DFT results

crystal & space group & functional & remark & result \\
\hline
Sc2Si & Pnma & r2SCAN+rVV10 & - & intermediate-to-maximum principal plasma frequency ratio 0.76; solar absorptance α$_s$ (flat surface) 53 %; light transmittance τ$_v$ of a layer of thickness 10 nm under daylight illumination 24 %; Q$_{LSP}$ (−ε′/ε″) at 633 nm 0.00; reflectance (633 nm) 45 %; ΔR between polarizations at 633 nm 4 points \\
YPd$_5$Al$_2$ & I4/mmm, no. 139 & DFT (r2SCAN) & - & intermediate-to-maximum principal plasma frequency ratio 1; solar absorptance α$_s$ (flat surface) 46 %; light transmittance τ$_v$ of a layer of thickness 10 nm under daylight illumination 26 %; Q$_{LSP}$ (−ε′/ε″) at 633 nm 0.00; reflectance (633 nm) 47 %; ΔR between polarizations at 633 nm 3 points \\
α-MoSi2 & I4/mmm & r2SCAN+rVV10 & - & intermediate-to-maximum principal plasma frequency ratio 0.82; solar absorptance α$_s$ (flat surface) 56 %; light transmittance τ$_v$ of a layer of thickness 10 nm under daylight illumination 27 %; Q$_{LSP}$ (−ε′/ε″) at 633 nm 0.00; reflectance (633 nm) 44 %; ΔR between polarizations at 633 nm 9 points \\
Bi2Ga2Se5 & P-3m1 & r2SCAN+rVV10 & only rough, in a semimetal & intermediate-to-maximum principal plasma frequency ratio 1 \\
Y$_3$CuO & Cmcm, no. 63 & DFT (r2SCAN) & - & intermediate-to-maximum principal plasma frequency ratio 0.75; solar absorptance α$_s$ (flat surface) 47 %; light transmittance τ$_v$ of a layer of thickness 10 nm under daylight illumination 39 %; Q$_{LSP}$ (−ε′/ε″) at 633 nm 0.37; reflectance (633 nm) 58 %; ΔR between polarizations at 633 nm 13 points \\
IrCu$_3$ & Pnma, no. 62 & DFT (r2SCAN) & - & intermediate-to-maximum principal plasma frequency ratio 0.90; solar absorptance α$_s$ (flat surface) 37 %; light transmittance τ$_v$ of a layer of thickness 10 nm under daylight illumination 16 %; Q$_{LSP}$ (−ε′/ε″) at 633 nm 0.08; reflectance (633 nm) 61 %; ΔR between polarizations at 633 nm 9 points \\
TaNi$_5$ & Cmmm, no. 65 & DFT (r2SCAN) & - & intermediate-to-maximum principal plasma frequency ratio 0.94; solar absorptance α$_s$ (flat surface) 38 %; light transmittance τ$_v$ of a layer of thickness 10 nm under daylight illumination 15 %; Q$_{LSP}$ (−ε′/ε″) at 633 nm 0.01; reflectance (633 nm) 59 %; ΔR between polarizations at 633 nm 7 points \\
MnP-type NiSi & - & DFT (r2SCAN) & - & intermediate-to-maximum principal plasma frequency ratio 0.96; solar absorptance α$_s$ (flat surface) 47 %; light transmittance τ$_v$ of a layer of thickness 10 nm under daylight illumination 22 %; Q$_{LSP}$ (−ε′/ε″) at 250 nm 0.00; reflectance (250 nm) 48 %; ΔR between polarizations at 250 nm 5 points \\
Mn$_3$Ni$_5$ & Cmmm, no. 65 & DFT (r2SCAN) & - & intermediate-to-maximum principal plasma frequency ratio 0.99; solar absorptance α$_s$ (flat surface) 37 %; light transmittance τ$_v$ of a layer of thickness 10 nm under daylight illumination 11 %; Q$_{LSP}$ (−ε′/ε″) at 633 nm 0.00; reflectance (633 nm) 65 %; ΔR between polarizations at 633 nm 3 points \\
Zr$_{10}$C$_9$ & C2/c, no. 15 & DFT (r2SCAN) & - & intermediate-to-maximum principal plasma frequency ratio 0.83; solar absorptance α$_s$ (flat surface) 52 %; light transmittance τ$_v$ of a layer of thickness 10 nm under daylight illumination 31 %; Q$_{LSP}$ (−ε′/ε″) at 633 nm 0.00; reflectance (633 nm) 44 %; ΔR between polarizations at 633 nm 2 points \\
Pd$_{13}$Zn$_3$ & Amm2, no. 38 & DFT (r2SCAN) & - & intermediate-to-maximum principal plasma frequency ratio 0.96; solar absorptance α$_s$ (flat surface) 30 %; light transmittance τ$_v$ of a layer of thickness 10 nm under daylight illumination 26 %; Q$_{LSP}$ (−ε′/ε″) at 532 nm 0.60; reflectance (532 nm) 63 %; ΔR between polarizations at 532 nm 2 points \\
Heusler Rh$_2$MnSn & Fm-3m, no. 225 & DFT (r2SCAN) & - & intermediate-to-maximum principal plasma frequency ratio 1; solar absorptance α$_s$ (flat surface) 49 %; light transmittance τ$_v$ of a layer of thickness 10 nm under daylight illumination 31 %; Q$_{LSP}$ (−ε′/ε″) at 633 nm 0.00; reflectance (633 nm) 46 %; ΔR between polarizations at 633 nm 0 points \\
Ti$_3$NbAl$_2$ & P-3m1, no. 164 & r2SCAN+rVV10 & - & intermediate-to-maximum principal plasma frequency ratio 0.82; solar absorptance α$_s$ (flat surface) 44 %; light transmittance τ$_v$ of a layer of thickness 10 nm under daylight illumination 19 %; Q$_{LSP}$ (−ε′/ε″) at 633 nm 0.00; reflectance (633 nm) 55 %; ΔR between polarizations at 633 nm 9 points \\
Zr$_2$TaC$_2$ & C2/c, no. 15 & DFT (r2SCAN) & - & intermediate-to-maximum principal plasma frequency ratio 0.83; solar absorptance α$_s$ (flat surface) 50 %; light transmittance τ$_v$ of a layer of thickness 10 nm under daylight illumination 31 %; Q$_{LSP}$ (−ε′/ε″) at 633 nm 0.00; reflectance (633 nm) 47 %; ΔR between polarizations at 633 nm 5 points \\
ScPtSn & P-62c & DFT (r2SCAN) & - & intermediate-to-maximum principal plasma frequency ratio 0.49; solar absorptance α$_s$ (flat surface) 47 %; light transmittance τ$_v$ of a layer of thickness 10 nm under daylight illumination 19 %; Q$_{LSP}$ (−ε′/ε″) at 633 nm 0.00; reflectance (633 nm) 52 %; ΔR between polarizations at 633 nm 1 points \\
Ta3AlC4 & Pm-3m & DFT (r2SCAN) & - & intermediate-to-maximum principal plasma frequency ratio 1; solar absorptance α$_s$ (flat surface) 45 %; light transmittance τ$_v$ of a layer of thickness 10 nm under daylight illumination 46 %; Q$_{LSP}$ (−ε′/ε″) at 532 nm 0.00; reflectance (532 nm) 33 %; ΔR between polarizations at 532 nm 0 points \\
γ''-NbNi$_3$ & - & DFT (r2SCAN) & - & intermediate-to-maximum principal plasma frequency ratio 1; solar absorptance α$_s$ (flat surface) 42 %; light transmittance τ$_v$ of a layer of thickness 10 nm under daylight illumination 10.4 %; Q$_{LSP}$ (−ε′/ε″) at 555 nm 0.00; reflectance (555 nm) 60 %; ΔR between polarizations at 555 nm 5 points \\
Sc$_3$VO & P4/mmm, no. 123 & DFT (r2SCAN) & - & intermediate-to-maximum principal plasma frequency ratio 1; solar absorptance α$_s$ (flat surface) 53 %; light transmittance τ$_v$ of a layer of thickness 10 nm under daylight illumination 31 %; Q$_{LSP}$ (−ε′/ε″) at 633 nm 0.00; reflectance (633 nm) 47 %; ΔR between polarizations at 633 nm 5 points \\
Mn$_6$Fe$_7$ & R-3m, no. 166 & DFT (r2SCAN) & - & intermediate-to-maximum principal plasma frequency ratio 1; solar absorptance α$_s$ (flat surface) 39 %; light transmittance τ$_v$ of a layer of thickness 10 nm under daylight illumination 19 %; Q$_{LSP}$ (−ε′/ε″) at 633 nm 0.13; reflectance (633 nm) 61 %; ΔR between polarizations at 633 nm 5 points \\
Y$_4$Ge$_2$N & I4/mmm, no. 139 & DFT (r2SCAN) & - & intermediate-to-maximum principal plasma frequency ratio 1; solar absorptance α$_s$ (flat surface) 57 %; light transmittance τ$_v$ of a layer of thickness 10 nm under daylight illumination 32 %; Q$_{LSP}$ (−ε′/ε″) at 633 nm 0.00; reflectance (633 nm) 42 %; ΔR between polarizations at 633 nm 0 points \\
L12 Fe$_3$Ge & - & DFT (r2SCAN) & - & intermediate-to-maximum principal plasma frequency ratio 1; solar absorptance α$_s$ (flat surface) 37 %; light transmittance τ$_v$ of a layer of thickness 10 nm under daylight illumination 23 %; Q$_{LSP}$ (−ε′/ε″) at 300 nm 0.00; reflectance (300 nm) 35 %; ΔR between polarizations at 300 nm 0 points \\
PrCuIn & P-62m, no. 189 & r2SCAN+rVV10 & - & intermediate-to-maximum principal plasma frequency ratio 0.62; solar absorptance α$_s$ (flat surface) 44 %; light transmittance τ$_v$ of a layer of thickness 200 nm under daylight illumination 0.00 %; Q$_{LSP}$ (−ε′/ε″) at 555 nm 0.00; reflectance (555 nm) 54 %; ΔR between polarizations at 555 nm 7 points \\
Hf$_2$CoIn & Fm-3m, no. 225 & DFT (r2SCAN) & only rough, in a semimetal & intermediate-to-maximum principal plasma frequency ratio 1 \\
Hf$_3$InN & Cmcm, no. 63 & DFT (r2SCAN) & - & intermediate-to-maximum principal plasma frequency ratio 0.60; solar absorptance α$_s$ (flat surface) 49 %; light transmittance τ$_v$ of a layer of thickness 200 nm under daylight illumination 0.00 %; Q$_{LSP}$ (−ε′/ε″) at 555 nm 0.00; reflectance (555 nm) 50 %; ΔR between polarizations at 555 nm 6 points \\
L10 CrPt & - & DFT (r2SCAN) & - & intermediate-to-maximum principal plasma frequency ratio 0.95; solar absorptance α$_s$ (flat surface) 40 %; light transmittance τ$_v$ of a layer of thickness 10 nm under daylight illumination 13 %; Q$_{LSP}$ (−ε′/ε″) at 633 nm 0.00; reflectance (633 nm) 48 %; ΔR between polarizations at 633 nm 6 points \\
Ca2Cu12Zn5 & R-3m & DFT (r2SCAN) & - & intermediate-to-maximum principal plasma frequency ratio 0.93; solar absorptance α$_s$ (flat surface) 20 %; light transmittance τ$_v$ of a layer of thickness 10 nm under daylight illumination 36.4 %; Q$_{LSP}$ (−ε′/ε″) at 555 nm 1.33; reflectance (555 nm) 72 %; ΔR between polarizations at 555 nm 0 points \\
Sc$_7$Al$_3$ & Immm, no. 71 & DFT (r2SCAN) & - & intermediate-to-maximum principal plasma frequency ratio 0.95; solar absorptance α$_s$ (flat surface) 46 %; light transmittance τ$_v$ of a layer of thickness 10 nm under daylight illumination 32 %; Q$_{LSP}$ (−ε′/ε″) at 800 nm 0.119; reflectance (800 nm) 59 %; ΔR between polarizations at 800 nm 3 points \\
CaRh$_6$As$_4$ & P-6m2, no. 187 & DFT (r2SCAN) & - & intermediate-to-maximum principal plasma frequency ratio 1; solar absorptance α$_s$ (flat surface) 48 %; light transmittance τ$_v$ of a layer of thickness 10 nm under daylight illumination 21 %; Q$_{LSP}$ (−ε′/ε″) at 633 nm 0.00; reflectance (633 nm) 50 %; ΔR between polarizations at 633 nm 4 points \\
A15 Zr3Au & Pm-3n & DFT (r2SCAN) & - & intermediate-to-maximum principal plasma frequency ratio 1; solar absorptance α$_s$ (flat surface) 33 %; light transmittance τ$_v$ of a layer of thickness 10 nm under daylight illumination 20 %; Q$_{LSP}$ (−ε′/ε″) at 633 nm 0.64; reflectance (633 nm) 71 %; ΔR between polarizations at 633 nm 0 points \\
2H-TaTe$_2$ & - & DFT (r2SCAN) & - & intermediate-to-maximum principal plasma frequency ratio 1; solar absorptance α$_s$ (flat surface) 66 %; light transmittance τ$_v$ of a layer of thickness 10 nm under daylight illumination 44 %; Q$_{LSP}$ (−ε′/ε″) at 633 nm 0.00; reflectance (633 nm) 34 %; ΔR between polarizations at 633 nm 7 points \\
CsCl-type CaCd & - & DFT (r2SCAN) & - & intermediate-to-maximum principal plasma frequency ratio 1; solar absorptance α$_s$ (flat surface) 30 %; light transmittance τ$_v$ of a layer of thickness 200 nm under daylight illumination 0.00 %; Q$_{LSP}$ (−ε′/ε″) at 555 nm 0.22; reflectance (555 nm) 51 %; ΔR between polarizations at 555 nm 0 points \\